Crystal; Symmetry; System; expt.; Theory; Remark; Result
HfMoZn4; F-43m; -; -; rMS-RPBEl; -; density of states N(E) averaged over approximately E_F ± 0.2 eV 0.488 states/eV per atom
Ti4IrZn3; P4/mmm; -; -; r2SCAN meta-GGA; -; density of states N(E) averaged over approximately E_F ± 0.2 eV 0.738 states/eV per atom
Nb3Ru2Mo; Amm2; -; -; HSE06 hybrid DFT; -; density of states N(E) averaged over approximately E_F ± 0.2 eV 0.552 states/eV per atom
FeGe2 (iron digermanide); I4/mcm; -; ordered moment = 1 μB (for Fe, 4.2 K, approximate); LAK; -; "density of states N(E) averaged over approximately E_F ± 0.2 eV 0.330 states/eV per atom; spin polarisation of the electronic states near the Fermi level 12.96 %; maximum site-projected spin moment 2.275 μ_B"
SnPtGe; F-43m; -; -; r2SCAN meta-GGA; -; "density of states N(E) averaged over approximately E_F ± 0.2 eV 0.342 states/eV per atom; ⟨v_F⟩ 8.812 10⁵ m/s; Drude plasma energy ħω_p averaged over directions 5.899 eV; direction-averaged resistivity scaling figure of merit (ρ_0λ) 13.42 10⁻¹⁶ Ω m²"
Sr2IrRhN2; Pmmm; -; -; rMS-RPBEl; -; density of states N(E) averaged over approximately E_F ± 0.2 eV 0.344 states/eV per atom
ZrMoC2; P63/mmc; -; -; SG4; -; density of states N(E) averaged over approximately E_F ± 0.2 eV 0.036 states/eV per atom
2H-metallic silver; -; +6.75% shear strain between [0001] and [11-20]; -; HSE12s; -; "density of states N(E) averaged over approximately E_F ± 0.2 eV 0.252 states/eV per atom; ⟨v_F⟩ 14.73 10⁵ m/s; E_strain 4.944 meV atom⁻¹; shear component of the stress tensor 1.569 GPa"
BaOsAsO6; P312; -; -; PBEsol+U; not the ground state; "density of states N(E) averaged over approximately E_F ± 0.2 eV 0.450 states/eV per atom; spin polarisation of the electronic states near the Fermi level 56.02 %; maximum site-projected spin moment 1.684 μ_B"
TaReSi; P-62m; -; -; TPSS; -; density of states N(E) averaged over approximately E_F ± 0.2 eV 0.661 states/eV per atom
Mo2CuC; P63/mmc; on the lattice of Nb2CuC; -; HSE06 hybrid DFT; -; density of states N(E) averaged over approximately E_F ± 0.2 eV 0.430 states/eV per atom
MgHfPd; P4/nmm; -; -; r2SCAN+SOC; -; density of states N(E) averaged over approximately E_F ± 0.2 eV 0.524 states/eV per atom
Zr5Te; Cmmm; at 8 GPa; -; optB88-vdW; -; density of states N(E) averaged over approximately E_F ± 0.2 eV 1.170 states/eV per atom
Ti2SiC; P4/mmm; -1% uniaxial strain along [100]; -; DFT-LDA; -; "density of states N(E) averaged over approximately E_F ± 0.2 eV 0.206 states/eV per atom; ⟨v_F⟩ 3.394 10⁵ m/s; E_strain 0.921 meV atom⁻¹; uniaxial stress (+ tensile, − compressive) -2.316 GPa"
Sc4Sb2AsTe; Cmmm; -; -; HSE06 hybrid DFT; -; "density of states N(E) averaged over approximately E_F ± 0.2 eV 0.287 states/eV per atom; Voigt–Reuss–Hill shear modulus 47.46 GPa; Hill-averaged Young's modulus 117.9 GPa; ν (Hill average) 0.242; longitudinal sound velocity v_l (polycrystalline) 5.071 km/s; S-wave velocity of the polycrystalline material 2.958 km/s"
YRuRh2C; P4/mmm; -; -; r2SCAN+D3(BJ)-ATM; -; density of states N(E) averaged over approximately E_F ± 0.2 eV 0.623 states/eV per atom
Ir3CuAl4; P4/mmm; on the lattice of Co3CuAl4; -; LAK; -; density of states N(E) averaged over approximately E_F ± 0.2 eV 0.168 states/eV per atom
Ba2Bi3; Immm; +1% biaxial strain in the (001) plane; -; r2SCAN+D3(BJ); -; "density of states N(E) averaged over approximately E_F ± 0.2 eV 0.439 states/eV per atom; E_strain 1.998 meV atom⁻¹; average in-plane normal stress (+ tensile, − compressive) 0.830 GPa"
TaHfSi; Fmmm; on the lattice of TaNbSi; -; r2SCAN meta-GGA; -; "density of states N(E) averaged over approximately E_F ± 0.2 eV 0.471 states/eV per atom; Drude plasma energy ħω_p averaged over directions 4.229 eV; direction-averaged resistivity scaling figure of merit (ρ_0λ) 14.16 10⁻¹⁶ Ω m²"
ordered Si0.5Ge0.125Sn0.375; Cmm2; +1.5% biaxial strain in the (001) plane; -; WC+SOC; -; density of states N(E) averaged over approximately E_F ± 0.2 eV 0.040 states/eV per atom
Mo2W3N5; P-6m2; -; -; MS-PBEl; -; density of states N(E) averaged over approximately E_F ± 0.2 eV 0.561 states/eV per atom
La3In2; Immm; -; -; BLYP; doubtful: it relaxed to a cell whose proportions differ from the given one's by over 8%; "density of states N(E) averaged over approximately E_F ± 0.2 eV 1.166 states/eV per atom; Voigt–Reuss–Hill shear modulus 15.20 GPa; Hill-averaged Young's modulus 40.04 GPa; ν (Hill average) 0.317; longitudinal sound velocity v_l (polycrystalline) 3.061 km/s; S-wave velocity of the polycrystalline material 1.584 km/s"
TaMo8; I4/mmm; -; -; WC; -; density of states N(E) averaged over approximately E_F ± 0.2 eV 0.531 states/eV per atom
MgHfBi; P4/nmm; -; -; r2SCAN meta-GGA; -; density of states N(E) averaged over approximately E_F ± 0.2 eV 0.308 states/eV per atom